Computed values

a-InGaZnO$_{4}$ cooled at a rate of 3 × 10¹² K/s, Ga atom (bonded to 5 O; to 4 O without the defect; 2.37 Å from the defect) at interstitial H (charge -1; as a hydroxyl; nearest metals Ga at 2.4 Å, In at 2.6 Å, Ga at 2.7 Å, Ga at 2.9 Å and Zn at 3.1 Å) by r²SCAN (remark: such values missed their lab check; a learned potential made the glass; metals trap two of the electrons, and in HSE06 such forms are almost never as stable as charge +1) → gallium-71 quadrupolar coupling C_Q -18.6 MHz, quadrupole asymmetry parameter η 0.30